First-principles data

Q: What does HSE06 give for ZrCa2O4 (Pbam, orthorhombic)?
A: The length of lattice vector a is 5.712 Å, the b lattice parameter is 9.878 Å, the lattice parameter c is 3.281 Å, the ρ is 4.223 g cm⁻³, the average nearest-neighbor distance is 2.171 Å and the minimum atomic pair distance r_min is 2.068 Å.

Q: What does SevenNet-l3i5 (machine-learned potential) give for Ti2Zr2HfN5 (I4mm, tetragonal) (remark: without LO-TO splitting)?
A: The highest optical phonon frequency at Γ is 573 cm-1.